First-principles data

4H-SiC, Si-site vanadium adjacent to H in an interstitial position, on the quasi-cubic site of Si, net spin 0 μB at charge +2 and 1 μB at charge +1 by r2SCAN (remark: such values missed their lab check) => emission linewidth at 0 K for electron capture by the +2 charge state 0.33 eV
β-Si3N4 in P63/m, Si on N's site next to interstitial H, on the N site with 3 Si neighbours at a mean 1.74 Å, net spin 1 μB at charge +1 and 0 μB at charge 0 by HSE06 (remark: one charge is never the lowest (negative U); such values missed their lab check) => emission linewidth at 0 K for electron capture by the +1 charge state 0.59 eV
diamond cubic Si in Fd-3m, Au on Si's site next to N on Si's site, net spin 1 μB at charge +1 and 2 μB at charge 0 by HISS (remark: the spin is unsure; such values missed their lab check) => emission linewidth at 0 K for electron capture by the +1 charge state 0.12 eV
bixbyite In2O3 in No. 206, Hg_In, on the In site with 6 O neighbours at a mean 2.19 Å, net spin 0 μB at charge +1 and 1 μB at charge 0 by DD-r²SCAN (remark: a lower electronic state was found; such values missed their lab check) => emission linewidth at 0 K for electron capture by the +1 charge state 0.56 eV